| Crystal | Symmetry | Method | Result |
|---|---|---|---|
| monoclinic Cu2Mg5F12 (copper magnesium fluoride) | C2/m | r²SCAN+rVV10 | volume 11.0 Å^3/atom |
| triclinic Cu2Gd2K3Mo4O20 | P1 | r2SCAN meta-GGA | volume 15.6 Å^3/atom |
| orthorhombic VRuP (vanadium ruthenium phosphide) | Pnma | r2SCAN meta-GGA | bulk elastic modulus 215 GPa |
| monoclinic Rb3MnO4 (rubidium manganese oxide) | P2_1/m | a search for the first decomposition (r²SCAN+U), in part estimated by learned potentials | mass loss as O2 in the first decomposition step 4.3 % |
| rhombohedral Be2V3F13 (beryllium vanadium fluoride) | R-3m | r²SCAN+U | enthalpy of formation -3.27 eV per atom |
| rhombohedral HgPtF6 (mercury platinum fluoride) | R-3 | HSE06 hybrid DFT | calculated smallest direct band-gap energy E_g,dir 3.96 eV |
| orthorhombic BrCrS | Pmmn | r²SCAN+rVV10 | volume 22.2 Å^3/atom |
| orthorhombic UAs2 (uranium arsenide) | Pnma | r2SCAN meta-GGA | magnetization M 0.68 μB/atom |
| orthorhombic GeN2Zn | - | derived from the RPA on formation and cohesion (on PBEsol's orbitals) | E_form(RPA) normalised by the number of N atoms -0.57 eV |
| Rb2LiAlF6 | Fm-3m | DFT (PBE) | theoretical density 3.80 g/cc; decomposition energy (negative if stable) 17 meV per atom; cohesive energy 4.51 eV per atom |
| cubic GdPd7Be intermetallic | F-43m | r2SCAN meta-GGA | volume 15.5 Å^3/atom |
| orthorhombic Br2Co2SeTe | Pmm2 | r²SCAN+rVV10 | magnetization M 0.00 μB/atom |
| Si4P3H7 | P31m | r2SCAN meta-GGA | theoretical density 1.16 g/cc; cohesive energy 3.29 eV per atom |
| hexagonal CsCoCl3 (cesium cobalt chloride) | P6_3/mmc | r2SCAN meta-GGA | enthalpy of formation -1.58 eV per atom |
| tetragonal CsBaBi intermetallic | P4/nmm | HSE06 hybrid DFT | calculated band gap E_g 1.16 eV |
| half-Heusler TiCoSb | F-43m | DFT (PBE) | magnetization M 0.00 μB/atom |
| monoclinic Br3CdCs2I | Cc | HSE06 hybrid DFT | calculated band gap E_g 4.48 eV |
| tetragonal Cs2LiAlP2 (cesium lithium aluminum phosphide) | P-4m2 | HSE06 hybrid DFT | calculated smallest direct band-gap energy E_g,dir 1.53 eV |
| rhombohedral TlInBr2 (thallium indium bromide) | R-3m | AFQMC on cohesion (against r²SCAN) | cohesive energy correction ΔE_coh from AFQMC 0.20 eV per atom |
| hexagonal CSeTi2 | P6_3/mmc | DFT (PBE) | volume 13.5 Å^3/atom |
| triclinic C2CsN3 | P1 | r²SCAN+rVV10 | magnetization M 0.00 μB/atom |
| monoclinic NiTi2S4 (nickel titanium sulfide) | C2/m | r2SCAN meta-GGA | largest site-resolved magnetic moment 0.85 Bohr magnetons; spontaneous magnetization 0.02 T; absolute value of the spin polarization at E_F 55 % |
| Rb2CaCdBr6 | Fm-3m | r²SCAN+rVV10 | enthalpy of formation -1.79 eV per atom |
| orthorhombic BeCs2O4Si | Cmc2_1 | HSE06 hybrid DFT | calculated smallest direct band-gap energy E_g,dir 6.20 eV |
| cubic KTaF6 (potassium tantalum fluoride) | Fm-3m | DFT (PBE) | calculated smallest direct band-gap energy E_g,dir 6.52 eV |
| hexagonal NdRu3Zn6 intermetallic | P6/mmm | the learned potential PET-OMat, at its own relaxed structure and not DFT's | MLIP-optimized volume 16.10 Å^3/atom; formation energy of the structure optimised solely with a machine-learnt potential -0.042 eV per atom; energy above hull after MLIP-only relaxation 166 meV per atom |
| rhombohedral NaCuCr2Se4 (sodium copper chromium selenide) | R3m | r²SCAN+rVV10 | volume 19.6 Å^3/atom |
| tetragonal Ac2NiAlO6 (actinium nickel aluminum oxide) | I4/mmm | r²SCAN+U | largest site-resolved magnetic moment 1.09 Bohr magnetons; spontaneous magnetization 0.10 T; magnetic energy difference ΔE = E_other − E_FM (lowest-energy other order) 12 meV per magnetic atom |
| orthorhombic As2Mn4S | Pmmn | r2SCAN meta-GGA | volume 20.7 Å^3/atom |
| Mg2Cr3MoO8 | R-3m | r2SCAN meta-GGA | volume 10.7 Å^3/atom |
| CaMn2F6 | C2/m | r2SCAN meta-GGA | volume 12.1 Å^3/atom |
| cubic Rh8Hg2Cd3Sn3 intermetallic | Pm-3m | r2SCAN meta-GGA | enthalpy of formation -0.28 eV per atom |